{"formula": "Si(111) with a full layer of H, one on each top Si atom", "case": "etch step (*Si)SiHF2 + H(g) → *Si• + SiH2F2(g) (H• breaking the last Si-Si back bond), 1.15 nm² cell", "xc": "r2SCAN+rVV10", "remark": "this method missed its lab check on barriers; no saddle was found; semilocal DFT tends to lower or remove radicals' barriers", "activation barrier (from the start of the path) [eV]": 0.00, "overall barrier (largest rise from any state to a later one, desorption included) [eV]": 0.20}
{"formula": "α-cristobalite SiO2(101) slab with 4.9 single Si–OH groups per square nanometer of surface", "case": "reaction O-AlMeCl* + OH → O-AlCl(CH2)* + H2O (hydrogen abstraction by a radical; following O-H* + AlMe2Cl → O-AlMeCl* + CH4; the grafted Al is bonded to one O and one OH of the surface), 1.63 nm² cell", "xc": "r2SCAN+rVV10", "remark": "not checked against measurements; no saddle was found", "activation barrier (from the start of the path) [eV]": 0.00, "overall barrier (largest rise from any state to a later one, desorption included) [eV]": 0.44}
{"formula": "Ge(100)-(2×1), with one Br on each dimer atom", "case": "etch step (*Ge)2GeBr2 → the surface without it + GeBr2(g) (GeBr2 leaving; once the site has reacted with 1 Br2), 1.28 nm² cell", "xc": "RPBE//r2SCAN+rVV10", "remark": "r2SCAN+rVV10 missed its lab check on barriers; a lower path may exist; includes the strain of a crowded layer; one ligand starts as a bridge to another atom; other bonds change too", "activation barrier [eV]": 0.43, "reverse barrier (from the adsorbed products) [eV]": 2.02, "overall barrier (largest rise from any state to a later one, desorption included) [eV]": 0.43}
{"formula": "(0001) β-Si3N4 bearing 6.0 Si-H bonds and 6.0 NH groups per nm²", "case": "etch step (*N)2(*NH)SiH + HF(g) → (*N)(*NH)SiHF + *NH (HF breaking the Si-N back bond (to *N)), 1.50 nm² cell", "xc": "rev-vdW-DF2//r2SCAN+rVV10", "remark": "r2SCAN+rVV10 missed its lab check on barriers", "activation barrier (from the adsorbed state) [eV]": 0.90, "transition-state energy (relative to the separated reactants) [eV]": 0.43, "reverse barrier [eV]": 0.34}